Computed values

| Crystal | Space group | System | Method | Remark | Result |
|---|---|---|---|---|---|
| gaseous Ni(CO)3(OH2) | - | name: aquatricarbonylnickel | CCSD(T)//ωB97X-D3(BJ) | not checked against measurements; a large triples correction | vertical IP 8.16 eV; first adiabatic ionization energy 7.53 eV |
| EtOH adsorbed on bare Ge(111), with adatoms and rest atoms (2×2) | - | coverage 0.60 per nm², intact | r2SCAN+rVV10 | - | net Bader charge of the adsorbate -0.01 e; vacuum energy level shift on adsorption -0.18 eV |
| adsorbate-free Co (0001) facet | - | C atom (in C6H18N3Ti; bonded to 3 H and N; one of 6 alike) of the adsorbed product of the step Ti(NMe2)4 → Ti(NMe2)3* + NMe2*, coverage 1.19 per nm² | PBEsol ΔSCF on r2SCAN+rVV10 geometries | its lab check passed, but had no case like this; the product may have lower forms; the hole is probably overscreened in this small cell; a charge-transfer final state, so the main line may lie higher | C 1s BE (vs. E_F, one-point calibration to experiment) 285.97 eV |
| bare Cu(111) | - | C atom (in C4O4W; bonded to O and W; one of 2 alike) of the adsorbed product of the step W(CO)5* → W(CO)4* + CO* (earlier: W(CO)6 dissociates at its bond to CO), coverage 1.14 per nm² | r2SCAN ΔSCF on r2SCAN+rVV10 geometries | its lab check passed, but had no case like this; the product may have lower forms | C 1s BE (vs. E_F, one-point calibration to experiment) 285.48 eV |
| amorphous InGaO_x (In/Ga = 3/1) | - | O atom (bonded to 4 In; 3.87 Å from the defect) at interstitial H (charge -1; as a hydroxyl; nearest metals In at 2.6 Å, In at 2.6 Å, In at 3.0 Å, In at 3.0 Å and Ga at 3.2 Å) | LAK on r2SCAN geometries | such values missed their lab check; a learned potential made the glass; it may ionize in a larger cell; metals trap two of the electrons, and in HSE06 such forms are almost never as stable as charge +1; includes a lasting rearrangement of the glass | C_Q (e²qQ/h) of ¹⁷O -2.48 MHz |
| amorphous InZnO_x (In/Zn = 1/1) | - | hydroxyl's O at interstitial H (charge +1) | LAK ΔSCF on r2SCAN geometries | a learned potential made the glass; without the cell's charged background, about 0.2 eV higher per unit of positive charge; some sites aren't minima in HSE06; some sites include a lasting rearrangement of the glass | mean O 1s binding energy of 28 sites minus that of all O atoms in the defect-free film 1.65 eV; O 1s binding energy minus its mean over O atoms in the defect-free film, lowest of 28 sites 0.75 eV; O 1s BE shift vs. the defect-free film's O mean (highest of 28 sites) 2.34 eV; O 1s core-level binding energy shift relative to the O average in the defect-free film, averaged over the 9 sites bonded to 2 In and 1 Zn 1.49 eV; mean O 1s core-level binding-energy shift over the 8 sites bonded to 3 In (relative to the O mean in the defect-free film) 1.71 eV; O 1s core-level binding energy shift relative to the O average in the defect-free film, averaged over the 6 sites bonded to 1 In and 2 Zn 1.93 eV |
| gas-phase ligand exchange Rh(acac)(cod) + BCl3 → Rh(cod)Cl + BCl2OC(CH3)(CHC(CH3)(O)) | - | acac: acetylacetonate, cod: 1,5-cyclooctadiene | transition-state theory with Eckart tunneling on PBE0-D3(BJ)//ωB97X-D3(BJ) | not checked against measurements; overstated, as the saddle lies below the reactants | log10 of the high-pressure-limit rate constant (cm³ molecule⁻¹ s⁻¹) at 100 °C -14.6; log10 of the high-pressure-limit rate constant (cm³ molecule⁻¹ s⁻¹) at 200 °C -14.7; log10 of the high-pressure-limit rate constant (cm³ molecule⁻¹ s⁻¹) at 300 °C -14.8; log10 of the high-pressure-limit rate constant (cm³ molecule⁻¹ s⁻¹) at 400 °C -14.9 |
| Ge–O bond cleavage in Ge(OH)3-OSiH3 (a cluster model of SiGe oxide) by aqueous HF2⁻ | - | 1 further explicit water, etchant at 1 mol/L, associative path | DLPNO-CCSD(T)/CBS//B3LYP-D4 plus ωB97M-V/SMD solvation | this method missed its lab check; with so few waters the barrier may be far off | activation free energy at 25 °C (largest rise from the reactants or any earlier minimum) 34.1 kJ/mol; log10 of the pseudo-first-order Eyring rate constant per bond in s⁻¹ at 25 °C and 1 mol/L etchant 6.8 |
| HfSiO4 | I41/amd, #141 | Si-site P paired with Si-site P, charge -1, spin 1/2, about C1 symmetry | HSE | this charge is never the stable one | net unpaired spin on all hafnium atoms combined 0.06 electrons; net unpaired spin on all oxygen atoms combined 0.41 electrons; net unpaired spin on all phosphorus atoms combined 0.52 electrons; net unpaired spin on all silicon atoms combined 0.01 electrons |
| HfN | Fm-3m | free-standing 1.17 nm thick (111) film, 9 atomic layers, both faces Hf-terminated, 300 K, current along [1-21] | PBEsol + non-self-consistent spin-orbit coupling on rescaled r2SCAN geometries | not checked against measurements; functionals differ widely on its moments | width-normalized ballistic conductance at ΔE_F = -0.2 eV 11.4 G₀/nm; width-normalized ballistic conductance at ΔE_F = -0.1 eV 12.5 G₀/nm; width-normalized ballistic conductance at ΔE_F = +0.1 eV 11.9 G₀/nm; width-normalized ballistic conductance at ΔE_F = +0.2 eV 10.7 G₀/nm |
| reaction TiCpCl3* + SiH3* → TiCpCl2* + SiH3Cl* on Si/Ti-terminated C54-TiSi2(131) (axes a < b < c) | - | - | rev-vdW-DF2 | this method puts whole depositions too far uphill | ΔE_r (each adsorbed species calculated separately) -0.37 eV |
| gallium adatom on hafnium (0001) | - | - | r2SCAN+rVV10 | this method missed its lab check on barriers; the slab's magnetism may be an artefact | lowest hopping diffusion barrier 0.279 eV |
| CCHCHC adsorbed on Si-terminated hexagonal MoSi2(10-11) | - | - | rev-vdW-DF2 | - | d(C_ads–Si_surf), shortest 1.83 Å; d(C_ads–Mo_surf), shortest 2.25 Å; longest C–C bond in the adsorbed species 1.46 Å; adsorbate C–H bond length 1.09 Å |
| InMe3 adsorbed on α-cristobalite SiO2(101) with 4.9 NH2 per nm² | - | coverage 0.61 per nm², intact | rev-vdW-DF2//r2SCAN+rVV10 | not checked against measurements; the surface is metastable, as it has a lower form | E_ad (negative values indicate attraction to the surface) -0.97 eV |
| interstitial O atom close to the interface between SiO2 and Si(001) (model no. 2) | - | 1.5 Å into the Si from interface 1, bonded to 2 Si at charge 0, Fermi level at the VBM of Si, against O2 molecules | HSE | one site in one model; not checked against measurements | defect formation energy in charge state 0 -4.54 eV |
| the reaction Al(acac)* → Al* + acac* on Al/Ru-terminated RuAl(110) | - | acac: acetylacetonate | harmonic transition-state theory on r2SCAN+rVV10//rev-vdW-DF2 | the same calculation in rev-vdW-DF2 missed its lab check on barriers; a much lower path may exist; DFT didn't follow the whole path; the slab's lower magnetic state isn't used | log10(k_1/s⁻¹), forward step, T = 200 °C -1.7; log10(k_1/s⁻¹), forward step, T = 300 °C 0.6; log10(k_1/s⁻¹), forward step, T = 400 °C 2.1; base-10 logarithm of the per-site reverse rate constant in s⁻¹ at 300 °C and unit coverages 6.2 |